DFT results

- Pt6SbP (I4mm): r2SCAN meta-GGA (remark: doubtful: it includes the strain energy of another functional's geometry) energy of formation -0.11 eV/atom
- Ba2BiNbO6 (P4/mmm): DFT (PBE) (remark: doubtful: it includes the strain energy of another functional's geometry) energy of formation -2.31 eV/atom
- K2TeOF4 (#63): DFT (PBEsol) energy of formation -2.32 eV/atom
- SrMgCuSb2 (#156): LAK energy of formation -0.50 eV/atom
- SbIn2As3 (P-6m2): DFT (PBE) energy of formation 0.06 eV/atom
- MgAl2TiO6 (P4/mmm): MACE-MPA-0 (machine-learned potential) energy of formation -2.48 eV/atom
- NiAs-type CrTe (P63/mmc): DFT (PBE) energy of formation -0.03 eV/atom
- MgCdZn4O6 (#146): PW91 (remark: doubtful: it includes the strain energy of another functional's geometry) energy of formation -1.57 eV/atom
- Bi3InS3Se3 (#160): DFT-LDA energy of formation -0.40 eV/atom
- KNaTiF6 (F-43m): PET-MAD-S 1.6 (machine-learned potential) energy of formation -3.52 eV/atom
- Zn2SSe (#156): rev-vdW-DF2 energy of formation -0.54 eV/atom
- Ta2O5 (#139): DFT (PBE) (remark: doubtful: it includes the strain energy of another functional's geometry) energy of formation -2.74 eV/atom; vs expt.: Ta2O5 (β): formation enthalpy -489 kcal/mol (powder, 298.15 K, combustion bomb calorimetry)
- monazite-type BiPO4: PBE+D4 energy of formation -1.88 eV/atom; vs expt.: formation enthalpy -1173 kJ/mol (monoclinic)
- Na2TaO3 (#12): DFT (PBEsol) energy of formation -2.21 eV/atom
- CoNi3Si8 (#47): DFT (PBE) energy of formation -0.37 eV/atom
- SrPbTi2O6 (#123): DFT (PBEsol) energy of formation -2.81 eV/atom